Simulation summary

PBEsol ΔSCF on r2SCAN+rVV10 geometries run on bare Pd(111) slab, surface Pd atom (bonded to H and 9 Pd, and to Si of the adsorbate; 0.1 Å above the adsorbate-free surface's top heavy atom; one of 3 alike) beside reacted SiH3(NiPr2) (split into C6H14NSi (on Pd) and 3 × H (on Pd)), areal coverage of 0.95 per square nanometer (remark: its lab check passed, but had no case like this; other products may be lower) finished: EB(Pd 3d5/2) (EF = 0, calibrated to one experimental line) = 335.91 eV, Pd 3d5/2 chemical shift referenced to the substrate's own Pd 3d5/2 line = 0.82 eV